First-principles data

Within r2SCAN, a Zn atom (bonded to 4 O; 3.73 Å from the defect) at an O vacancy (charge +2; the missing O was bonded to 2 In and 1 Ga; nearest metals In at 2.2 Å, Ga at 2.3 Å, In at 2.4 Å, In at 3.3 Å and Ga at 3.6 Å) in amorphous InGaZnO₄ with a low mass density of 5.53 g cm⁻³ (remark: such values missed their lab check; a learned potential made the glass) is found to have a C_Q(⁶⁷Zn) of 22.0 MHz and a quadrupolar asymmetry parameter ηQ of 0.65.